Calculated properties

[PBEsol] InAg6Sr2(10-10) (P-3m1), 15.9 Å film (remark: doubtful): DOS within ~0.2 eV of EF = 0.349 states/eV per atom
[r2SCAN] VNbSi(001) (Pnma), 7.9 Å film (remark: doubtful: the average over energy may be far from the value at the Fermi level itself, and can even change the other way): DOS within ~0.2 eV of EF = 0.688 states/eV per atom
[PBEsol] Sc5NO5 (C2/m), (100) surface, 9.4 Å film: DOS within ~0.2 eV of EF = 0.502 states/eV per atom
[BLYP] YCrO4 (I41/amd), (110) surface, 10.0 Å film: DOS within ~0.2 eV of EF = 0.567 states/eV per atom, spin polarization near the Fermi level = 99.72 %, max. atomic spin moment ms = 1.281 Bohr magnetons